Simulation summary

At the PBEsol level, rhombohedral Ni1 Si2 Sr1 (11-20) [R3m, rhombohedral] (3.9 Å film) shows a computed Eg of 0.00 eV. According to LDA, K2NaP [P63mc] has a computed Eg of 0.29 eV. At the LDA level, orthorhombic As1 Cu2 S1 Se2 [Cmc21, orthorhombic] shows a computed Eg of 0.00 eV. At the r2SCAN+D3(BJ)-ATM level, monoclinic O3 Sr2 Zn1 (001) [C2/c, monoclinic] (17.7 Å film) shows a computed Eg of 2.67 eV. According to HSE06, the (010) surface of Ga2Ti2O7 [P21/c] (4.9 Å film) has a computed Eg of 4.57 eV. At the HSE12s level, the (100) surface of Cu2InSn [Pmmn] (8.1 Å film) shows a computed Eg of 0.00 eV. According to PBEsol+D3(BJ), monoclinic Cd3 Mg1 S1 Se3 (010) [Cm, monoclinic] (10.6 Å film) has a computed Eg of 1.69 eV. At the mBEEF level, trigonal In5 Sb1 Te9 [P31m, trigonal] shows a computed Eg of 0.00 eV. Measurements on bulk ZnSe0.5Te0.5 (alloy, F-43m) find a band gap of 2.3 eV. At the HSE06 level, tetragonal Se1 Te1 Zn2 (110) [I-42d, tetragonal] (10.4 Å film) shows a computed Eg of 2.63 eV. In experiments on bulk Ag2SnSe3 (phase not stated), the band gap is 0.81 eV (293 K, photoelectric gap, photoconductivity). According to PBEsol, the (010) surface of Ag2SnSe3 [Cmc21] (7.3 Å film) has a computed Eg of 0.65 eV. At the HSE03 level, monoclinic Al8 W3 (100) [C2/m, monoclinic] (4.5 Å film) shows a computed Eg of 0.00 eV. Measurements on LaAlO3 (perovskite) find a band gap of 5.6 eV (d-state bandgap). According to PBEsol, orthorhombic lanthanum aluminum oxide (LaAlO3) [Imma, orthorhombic] has a computed Eg of 3.73 eV. According to rev-vdW-DF2, monoclinic Ag1 S4 Sr1 Ta1 (001) [P21/m, monoclinic] (7.7 Å film) has a computed Eg of 2.11 eV. According to LDA, monoclinic Cl1 Na1 O2 (100) [C2/c, monoclinic] (11.6 Å film) has a computed Eg of 2.70 eV. According to PBE0, orthorhombic Ag2 Ge1 Se4 Zn1 [Fmm2, orthorhombic] has a computed Eg of 1.49 eV. According to HSE06, trigonal Cl6 Ge1 Sc1 Tl1 (11-20) [P312, trigonal] (10.0 Å film) has a computed Eg of 4.33 eV.